Crystal, Space group, System, Functional, Remark, Energy of substitution [eV]
Ir5Sn7, I4mm, "Co substituting for Ir (9-fold site), 1 in 15", LDA, doubtful: it includes the strain energy of another functional's geometry, 0.39
Al2NP, P-4m2, "Ge substituting for N, 1 in 8", SCAN+rVV10, doubtful: it includes the strain energy of another functional's geometry, 3.13
D019 Ti3In, P63/mmc, "Ca substituting for In, 1 in 6", GGA-PBEsol, -, 3.05
Ga₄IrCa, "Pmma, orthorhombic", "Hg substitutional on Ga (Hg(Ga)) (next to 2 Ca, 8 Ga and 2 Ir), site fraction 1/16", vdW-DF, doubtful: it includes the strain energy of another functional's geometry, 0.04
Sc2C, P-3m1, "Ta substituting for Sc, 1 in 18", HSE, -, 0.33
Ba2TiMoO6, I4/mmm, "N substituting for O, 1 in 18", HSE, doubtful: the cell isn't fully relaxed, 2.63
In₅PdSc, "P4/mmm, tetragonal", "Hf substitutional on Sc (Hf(Sc)), site fraction 1/4", HSE, -, 1.11
Cu2CdGeTe4, I-42m, "Pb substituting for Cd, 1 in 5", GGA-PBEsol, doubtful, 0.73
TaO2, I41/a, "Nb substituting for Ta, 1 in 8", vdW-DF-cx, doubtful: it includes the strain energy of another functional's geometry, 0.08
Sc2S3, No. 70, "substitutional sodium impurity at the scandium site (site 1 of 2), 1/16 substitution", r²SCAN, -, 5.90
In₄YLa₃, "P4/mmm, tetragonal", "Cd substitutional on In (Cd(In)) (8-fold site), site fraction 1/16", GGA-PBEsol, -, 0.39
Al₂ZnSc₃, "P4/mmm, tetragonal", "Ga substitutional on Zn (Ga(Zn)), site fraction 1/4", GGA-PBEsol, doubtful, -0.53
AuAgBa₂Sb₂, "P6̄m2, hexagonal", "Si substitutional on Sb (Si(Sb)) (next to 3 Ag), site fraction 1/8", rVV10, doubtful: it includes the strain energy of another functional's geometry, 1.50
La3Ni4Ga2, C2/m, "Cd substituting for Ga, 1 in 6", r²SCAN, -, 1.11
ZnCa₃O, "R3̄m, rhombohedral", "Al substitutional on Zn (Al(Zn)), site fraction 1/7", PET-OMat-S (machine-learned potential), -, -0.24
Sn₃TaS₄Se₄, "Pm, monoclinic", "Cl substitutional on Se (Cl(Se)) (site 1 of 3), site fraction 1/8", r²SCAN+D3(BJ)+SOC, doubtful: it includes the strain energy of another functional's geometry, -0.94